DFT results

| Compound | Case | Theory | Remark | Result |
|---|---|---|---|---|
| (001)-oriented anatase TiO₂/ZrO₂ superlattice | fully relaxed P21/m cell, repeat of 2 + 2 cation layers | r2SCAN+rVV10 | not checked against measurements | effective coordination number of Ti 5.6; largest displacement of Ti from its ideal site 0.16 Å; largest displacement of O from its ideal site 0.41 Å |
| HfO₂ (Pca2₁) doped with Ti at 6.25% of the cation sublattice | (111) thin film under +1% biaxial strain, one quasirandom Hf₃₀Ti₂O₆₄ supercell | r2SCAN+rVV10 | - | effective coordination number of Ti 5.7; mean bond length of Ti 2.006 Å; effective coordination number of Hf 6.7; mean bond length of Hf 2.133 Å; effective coordination number of O 3.4; mean bond length of O 2.123 Å |
| Hf₀.₅Zr₀.₅O₂ in the orthorhombic Pbcn structure with 6.25% Ti substitution on the cation sublattice | 0% biaxial strain relative to the polar phase's (001) plane, lowest-energy orientation for this phase, one Hf₁₅Zr₁₅Ti₂O₆₄ SQS cell | r2SCAN+rVV10 | - | effective coordination number of Ti 5.7; mean bond length of Ti 1.980 Å; effective coordination number of Hf 5.9; mean bond length of Hf 2.090 Å; effective coordination number of Zr 5.8; mean bond length of Zr 2.107 Å |
| TiO₂:Al (rutile, 2 Al_Ti + 1 V_O in 8 f.u.) | lowest-energy configuration found, (100) film under +1% biaxial strain, space group P1 | r2SCAN+rVV10 | not checked against measurements | effective coordination number of Ti 5.4; largest displacement of Ti from its ideal site 0.44 Å; largest displacement of O from its ideal site 0.28 Å |